Computed values

a-GaZnO (Ga:Zn = 1:2), O atom (bonded to 4 Zn; 3.85 Å from the defect) at interstitial H (charge -1; as a hydroxyl; nearest metals Zn at 2.5 Å, Ga at 2.5 Å, Zn at 2.6 Å, Zn at 2.7 Å and Zn at 3.0 Å) by HSE06 on r2SCAN geometries (remark: such values missed their lab check; a learned potential made the glass; metals trap two of the electrons, and in HSE06 such forms are almost never as stable as charge +1; includes a lasting rearrangement of the glass) → ¹⁷O quadrupole coupling constant (C_Q) -1.74 MHz
wurtzite gallium nitride (P63mc), indium-zinc pair (In_Ga–Zn_Ga), charge 0, spin 1/2, about Cs symmetry, nucleus: N with 3 Ga at 1.94 to 1.95 Å and 1 Zn at 2.13 Å, with the most spin by DD-PBE0 on HSE06 geometries → isotropic hyperfine parameter A_iso of ¹⁴N 15.7 MHz, ¹⁴N anisotropic hyperfine constant b (A∥ = a + 2b) 19.3 MHz, ¹⁴N NQCC 2.40 MHz, Voronoi atomic spin population ρ 0.391 electrons
the 180° domain wall on (11-20) in R3c LiNbO3, the Y wall, at -1% biaxial strain across the polar axis by r2SCAN meta-GGA → wall width 2ξ of a tanh profile 2.5 Å
AlI adsorbate on the CoAl(110) slab with mixed Al–Co termination and a pre-existing P adlayer of 5.5 atoms/nm², supercell area of 0.91 nm² by RPBE//rev-vdW-DF2 (remark: the same calculation in rev-vdW-DF2 missed its lab check on clean surfaces; the program warned about an electronic state) → adsorption energy (negative values indicate binding) -2.44 eV, shift in adsorption energy vs. the clean surface (positive if weaker) 0.23 eV
O vacancy with added F near the amorphous HfO2/amorphous SiO2 interface, 2.7 angstroms inside the HfO2 (amorphous) from interface 1 by HSE06 hybrid DFT (remark: one site in one model; a metastable level; the glass itself may hold the carrier; this method missed its lab check) → defect level (+1/0) above EV of a-HfO2 4.85 eV
pristine W(110), Zr atom (bonded to 4 N) of intact adsorbed Zr(NMe2)4, adsorbed at an areal density of 0.88/nm² by r2SCAN+rVV10 (remark: at best metastable, as a reacted form is lower) → d_min(Zr–N) 2.09 Å, largest bond length d(Zr–N) 2.21 Å, perpendicular height above the outermost heavy atom of the adsorbate-free substrate 2.7 Å
clean monoclinic HfO2(001) surface, O atom (bonded to Ru) of intact adsorbed RuO4, adsorbed at an areal density of 0.95/nm² by HSE06 ΔSCF on r2SCAN+rVV10 geometries (remark: not checked against measurements; the surface is metastable, as it has a lower form; a bond of the surface opens; less sure, as electrons probably drifted into a level that the hole pulls down) → ΔBE(O 1s) vs. O bonded to Ru in RuO4(g) -1.30 eV
periclase (magnesium oxide), scandium-titanium pair (Sc_Mg–Ti_Mg), charge 0, spin 3/2, about C2v symmetry, nucleus: O with 4 Mg at 2.01 to 2.14 Å, 1 Sc at 2.12 Å and 1 Ti at 2.17 Å, 2.17 Å from the atom with the most spin, mean of 2 alike by HSE06 hybrid DFT → spin-up minus spin-down p occupation in the atom's PAW sphere 0.011 electrons
the first intermediate in the aqueous cleavage of the Si-As bond of SiF3-AsH2 (a cluster model of arsenic-doped silicon) by OH⁻, 3 further explicit waters, etchant at 1 mol/L, associative path; at this point: adduct by ωB97M-V/SMD//B3LYP-D4 → Si–As(leaving group) Wiberg bond index 0.88, partial charge on the central Si from IAO population analysis 1.72 e, leaving-arsenic IAO charge -0.17 e, Wiberg bond index (WBI) for the new Si-O bond 0.68
α-alumina (R-3c), carbon-for-oxygen substitution, spin-polarized, total moment 0 μB at charge state +2 and 1 μB at charge state +1 by DD-r2SCAN (remark: it has rearranged away from the named sites; one charge is never the lowest (negative U)) → generalised configuration coordinate offset ΔQ between the +2 and +1 charge states 3.44 amu^½ Å, largest atom displacement on changing charge state, +2/+1 0.55 Å
a-InZnO (In:Zn = 2:1), O atom (neighbours Zn at 2.02 Å (which has 4 O), In at 2.17 Å (5 O), In at 2.20 Å (5 O), In at 2.43 Å (6 O)), quenched, defect-free, sample ID 4, 1 eV broadening applied, energy calibrant: measured ZnO peak by r2SCAN with half a core hole (remark: such values missed their lab check; a learned potential made the glass) → O K-edge absorption onset at a cross section of 0.25 Mb 531.04 eV, O K-edge XAS centroid (528–548 eV) 538.09 eV, location of the 1st of 4 maxima in the O K-edge absorption cross-section 532.9 eV, O K-edge photoabsorption peak location (no. 2 of 4) 537.3 eV, oxygen K-edge NEXAFS peak position (3rd peak out of 4) 540.1 eV, O K-edge XAS peak position (4th of 4 peaks) 545.0 eV
slab of Ge(111) whose top-layer atoms are each capped with one H, etch step (*Ge)GeHF2 + HF(g) → *GeH + GeHF3(g) (HF breaking the last Ge-Ge back bond), cell area 1.25 nm² by r2SCAN+rVV10 (remark: its k-points omit Γ, so the gap may be too wide) → lowest unoccupied eigenvalue of the reacted slab, referenced to the vacuum level, with no gas-phase products present -3.20 eV
a-WO3, reaction W-O + HCl → W-Cl + H-O of one molecule with one W-O bond, single typical site: bond length 1.93 Å, W under attack with 6 O neighbors, departing O with 2 W neighbors and a bond angle of 109° by r2SCAN+rVV10 (remark: a learned potential made the glass; its cells are open ones, with large voids) → ΔE_ZPE (free gas + empty glass → pre-reactive complex) 0.04 eV
RhSi (Pnma), Mn on Rh's site, rich limits set by the pure elements or spontaneous vacancies, ignoring other compounds by optB86b-vdW on r2SCAN geometries (remark: not checked against measurements) → Mn impurity formation energy in the Rh-rich limit, referenced to bulk Mn 1.24 eV, Mn impurity formation energy in the Si-rich limit, referenced to bulk Mn -0.33 eV
H/Si(110) (H-capped everywhere but the reacting site), band of the antisymmetric Si-H stretch of SiH3 bonded to Ge (one mode per cell) at the reacting site after the step SiH4(g) → SiH3* + H* (at two bonded surface atoms (bare Ge and bare Ge)), 1.3 nm² surface cell by DFT (PBEsol) (remark: not checked against measurements; the product may have lower forms) → IR intensity per cell with the field normal to the surface 0.0 km/mol
Cu at the coincidence interface of Rh(111) with N-terminated WC-type TaN(0001), one solute atom per 1.00 nm², matched at 16:13 surface cells, rotated by 13.9°, TaN strained by 1.5% and 1.5% by r2SCAN meta-GGA (remark: not checked against measurements; an idealized interface, with no sites tried inside the TaN; the host has moments that may be an artifact; the fracture surfaces are metastable) → fracture-surface segregation energy of a solute in Rh, from a bulk substitutional site to the Rh fracture surface, negative if bound -0.38 eV
gas-phase ligand exchange Ir(CH2CHCHCH2)Cp + Al(CH3)3 → Ir(CH2CHCHCH2)(CH3) + Al(CH3)2Cp by PBE0-D3(BJ)//ωB97X-D3(BJ) (remark: not checked against measurements) → ΔHTS (298 K, singlet, step 1 of 2, vs. separated reactants) 78.1 kJ/mol
a-GaZnO (Ga:Zn = 1:1), O atom (bonded to 2 Ga and 2 Zn; 2.77 Å from the defect) at an O vacancy with one H 4.0 Å away (charge -1; as H on metal; the missing O was bonded to 2 Ga and 2 Zn; the metals nearest to the vacant site are Ga at 1.3 Å, Zn at 1.8 Å, Zn at 2.1 Å, Zn at 3.2 Å and Zn at 3.4 Å) by r2SCAN meta-GGA (remark: such values missed their lab check; a learned potential made the glass; metals trap two of the electrons) → ¹⁷O quadrupole coupling constant (C_Q) -3.13 MHz, ηQ 0.56
amorphous In-Ga-Zn oxide (In:Ga:Zn = 10:1:1), In atom (bonded to 5 O; 3.79 Å from the defect) at an O vacancy with one H 3.1 Å away (charge -1; as H on metal; the missing O was bonded to 4 In; the metals nearest to the vacant site are In at 1.7 Å, In at 1.9 Å, In at 2.2 Å, In at 3.1 Å and In at 3.7 Å) by HSE06 on r2SCAN geometries (remark: such values missed their lab check, which had only other elements; a learned potential made the glass; it may ionize in a larger cell; metals trap two of the electrons, and in HSE06 such forms are almost never as stable as charge +1) → ¹¹⁵In quadrupolar coupling constant C_Q 198 MHz
Ge-Ge bond-breaking step in germanium etching by aqueous F⁻ (cluster model GeH2(GeH3)-GeH3), adduct-free direct pathway, 1 M etchant, 6 added explicit waters by LC-ωPBE-D3(BJ)/SMD//B3LYP-D4 (remark: this method missed its lab check; no saddle was found, so a constrained structure stands in for it) → Gibbs free energy change ΔG on going from the separated reactants to the second TS (Ge–O bond formation) at 25 °C 151.0 kJ/mol
COH* → CO* + H* on Si/Ti-terminated Ti5Si3(0001) by harmonic transition-state theory on r2SCAN+rVV10//rev-vdW-DF2 (remark: the same calculation in rev-vdW-DF2 missed its lab check on barriers; run without spin, with rev-vdW-DF2's change with spin added; the program warned about an electronic state) → log10 of the forward rate constant in s⁻¹ at 200 °C 11.1, log10 of the forward rate constant in s⁻¹ at 300 °C 11.5, log10 of the forward rate constant in s⁻¹ at 400 °C 11.8, log10 of the reverse reaction rate per site in s⁻¹ at unit coverages and 300 °C -7.9
a-InZnO (In:Zn = 1:3), Zn atom (with a share of the trapped electrons; neighbours O at 1.93 and 2.05 Å; nearest metal Zn at 2.58 Å; 1.93 Å from the defect) at an O vacancy holding one H (charge -1; as H on metal; the missing O was bonded to 2 In and 2 Zn; nearest metals Zn at 1.9 Å, In at 1.9 Å, Zn at 2.1 Å, In at 2.4 Å and Zn at 2.7 Å) by r2SCAN meta-GGA (remark: a learned potential made the glass; it may ionize in a larger cell; metals trap two of the electrons, and in HSE06 such forms are almost never as stable as charge +1) → gain ΔNs in sphere-integrated s-state occupation, referenced to the same atom in the defect-free system 0.10
polar orthorhombic (Pca21) HfO2 with S on 6.25% of the anion sites, zero stress, Hf32O60S4 supercell, lowest-energy unconstrained polarization switching path found for 32 formula units by r2SCAN meta-GGA (remark: not checked against measurements) → polarisation switching barrier 28.6 meV per formula unit
amorphous In-Ga-Zn oxide (In:Ga:Zn = 1:3:6), Zn atom (bonded to 4 O; 2.78 Å from the defect) at interstitial H (charge -1; as a hydroxyl; nearest metals Ga at 2.3 Å, Zn at 2.3 Å, Zn at 2.6 Å, Zn at 2.7 Å and Zn at 2.8 Å) by r2SCAN meta-GGA (remark: not checked against measurements; a learned potential made the glass; metals trap two of the electrons, and in HSE06 such forms are almost never as stable as charge +1; without the cell's charged background, about 0.2 eV higher per unit of positive charge; with the core hole its sign may differ) → initial-state Zn 1s binding energy relative to the average for zinc in the defect-free film -0.24 eV, defect-induced initial-state shift in the Zn 1s binding energy of the same atom -0.16 eV
conversion of adsorbed [CH3][N]1[Si]2[N]([CH3])[C]12[CH3] into adsorbed cyclo[C(CH3)N(CH3)SiN(CH3)] on Ni(111) by rev-vdW-DF2 (remark: this method missed its lab check; an earlier saddle may be higher; further bonds break past the saddle) → activation energy (Ea) relative to the adsorbed reactant state 0.82 eV
a-InZnO (In:Zn = 1:1), Zn atom (bonded to 5 O; to 4 O without the defect; 3.13 Å from the defect) at an O vacancy (charge 0; the missing O was bonded to 2 In and 2 Zn; nearest metals In at 1.4 Å, Zn at 1.7 Å, In at 2.6 Å, Zn at 2.7 Å and Zn at 3.0 Å) by HSE06 on r2SCAN geometries (remark: such values missed their lab check; a learned potential made the glass; it may ionize in a larger cell) → electric quadrupole interaction constant C_Q(⁶⁷Zn) -21.6 MHz
transition state for the oxidative addition reaction Ru(CH2CHCHCH2)(CO)2 + CH3CH2I → Ru(CH2CHCHCH2)(C2H5)I(CO)2 in the gas phase, singlet reaction channel by ωB97X-D3(BJ) → length of the breaking C–I bond 2.53 Å, MBO of the breaking C–I bond 0.59, forming Ru–C bond length 2.69 Å, Mayer's bond order for the nascent ruthenium-carbon bond 0.30, forming Ru–I bond length 2.76 Å, Mayer's bond order for the nascent ruthenium-iodine bond 0.59
a-InGaZnO (In:Ga:Zn = 2:3:1), O atom (bonded to 3 Ga at 1.87 to 1.98 Å), quenched, defect-free, sample ID 5 by LAK on r2SCAN geometries (remark: such values missed their lab check; a learned potential made the glass) → ¹⁷O quadrupole coupling constant (C_Q) 3.76 MHz
a Si vacancy near the interface of SiO2 on 4H-SiC(11-20), 0.7 Å into the 4H-SiC from interface 1, at a site bonded to 3 C + 1 O by HISS (remark: one site in one model; shallow levels aren't counted; the defect moves or rebonds away from this site; includes a wider rearrangement of the stack; its rebonding leaves an atom further out short of a bond) → stable charge state q at EF = EV (4H-SiC) 2 e, stable charge state at the CBM of 4H-SiC -3 e
cadmium telluride (F-43m), under (111)[-1-12] shear, all other stress components relaxed by r2SCAN meta-GGA (remark: past the first instability in r2SCAN) → Cauchy shear stress τ under 28% shear deformation 3.73 GPa, Cauchy shear stress τ under 31.5% shear deformation 4.09 GPa, Cauchy shear stress τ under 35% shear deformation 4.35 GPa, Cauchy shear stress τ under 38.5% shear deformation 4.45 GPa, Cauchy shear stress τ under 40.2% shear deformation 4.41 GPa, Cauchy shear stress τ under 42% shear deformation 4.27 GPa
otherwise clean (110)-oriented GaP surface, reaction In(CH3)2* → InCH3* + CH3* (decomposition of an adsorbed fragment; the group's CH3 moves to a surface Ga atom that is three or more bonds from its site, and its In atom bonds to a surface Ga atom that is three or more bonds from its site) at two bonded surface atoms (Ga-CH3 and P-In(CH3)2), 1.25 nm² supercell by transition-state theory on ωB97M-V//r2SCAN+rVV10 (remark: r2SCAN+rVV10 missed its lab check on barriers) → decadic logarithm of the kinetic constant for passing over the barrier, k in s⁻¹, at 400 °C 7.3, decadic logarithm of the kinetic constant for passing over the barrier, k in s⁻¹, at 550 °C 8.1, decadic logarithm of the kinetic constant for passing over the barrier, k in s⁻¹, at 700 °C 8.7
elementary step AlH(CH3)2* → AlH(CH3)* + CH3* on Al3Sc(111) (Al/Sc termination) precovered with 8.6 Cl per nm², supercell area of 1.16 nm² by harmonic transition-state theory on r2SCAN+rVV10//rev-vdW-DF2 (remark: the same calculation in rev-vdW-DF2 missed its lab check on clean surfaces' barriers) → log10 of the forward rate constant in s⁻¹ at 200 °C -0.5, log10 of the forward rate constant in s⁻¹ at 300 °C 1.7, log10 of the forward rate constant in s⁻¹ at 400 °C 3.2